Calculated properties

- zinc-blende cadmium(II) telluride (space group F-43m), Br-vacancy pair (Br_Te–V_Cd), in the q = -1 charge state: r²SCAN average net Bader charge of 3 tellurium atoms at a distance of 3.4 Å from the defect centre -0.52 e, average net Bader charge of 3 cadmium atoms at a distance of 3.6 Å from the defect centre 0.67 e, average net Bader charge of 4 cadmium atoms at a distance of 4.8 Å from the defect centre 0.58 e, average net Bader charge of 3 tellurium atoms at a distance of 5.7 Å from the defect centre -0.59 e, average net Bader charge of 3 cadmium atoms at a distance of 5.8 Å from the defect centre 0.58 e